First-principles data

Ga2TeSe [P3m1] by DFT-LDA (remark: doubtful: it includes the strain energy of another functional's geometry) -> formation energy per atom -0.41 eV per atom
HfGeSi₂Te₈ [P3m1] by GGA-PBE -> formation energy per atom 0.28 eV per atom
BaRu2Sb2S [P4/mmm] by GGA-PBE (remark: doubtful: it includes the strain energy of another functional's geometry) -> formation energy per atom -0.34 eV per atom
Cd3MnAs2I2 [P3m1] by GGA-PBE (remark: doubtful: it includes the strain energy of another functional's geometry) -> formation energy per atom -0.19 eV per atom
Ti₂S₃Se [P3m1] by PBE+rVV10L -> formation energy per atom -1.16 eV per atom
ZrTa₂NbN₄ [Cmmm] by WC (remark: doubtful: it includes the strain energy of another functional's geometry) -> formation energy per atom -1.51 eV per atom
Ca2BiNbO6 [P4/mmm] by SevenNet-0 (machine-learned potential) -> formation energy per atom -2.11 eV per atom
Ag₂MgHgAs₂S₆ [P1] by DFT-LDA -> formation energy per atom -0.42 eV per atom